Simulation summary

We ran MACE-MPA-0 (machine-learned potential) on MnN2Na4S (#123) and found that its min. optical phonon freq. at Γ (imag. as negative) is 35.07 cm⁻¹.
When L12 AgAu3 (Pm-3m) is calculated with PBEsol, the min. optical phonon freq. at Γ (imag. as negative) is 89.60 cm⁻¹.
When FNTi (#216) (lattice fixed to that of HfNF) is calculated with PBE, the min. optical phonon freq. at Γ (imag. as negative) is -163.2 cm⁻¹.
When CoPtCu (P3m1) is calculated with MACE-MPA-0 (machine-learned potential), the min. optical phonon freq. at Γ (imag. as negative) is 82.44 cm⁻¹.
We ran PET-OMAD-S (machine-learned potential) on Cl4InLi (#166) and found that its min. optical phonon freq. at Γ (imag. as negative) is -91.54 cm⁻¹.
When ordered HgS0.5Te0.5 (#160) is calculated with LDA, the min. optical phonon freq. at Γ (imag. as negative) is 18.08 cm⁻¹.
We ran RPBE on rhombohedral GeTe and found that its min. optical phonon freq. at Γ (imag. as negative) is 102.7 cm⁻¹.
We ran LDA on ordered GeSe0.25Te0.75 (#12) and found that its min. optical phonon freq. at Γ (imag. as negative) is -100.5 cm⁻¹.
When cubic CaO3Ti (at 1.5 gigapascals) is calculated with LDA, the min. optical phonon freq. at Γ (imag. as negative) is -144.3 cm⁻¹.
We ran PET-MAD-S 1.6 (machine-learned potential) on MoNa2O6Ti (#123) and found that its min. optical phonon freq. at Γ (imag. as negative) is -216.8 cm⁻¹.
We ran LDA on Hg2SSe (R-3m) and found that its min. optical phonon freq. at Γ (imag. as negative) is -66.58 cm⁻¹.
We ran PET-OMAD-S (machine-learned potential) on S2SbScTe (#44) and found that its min. optical phonon freq. at Γ (imag. as negative) is -80.43 cm⁻¹.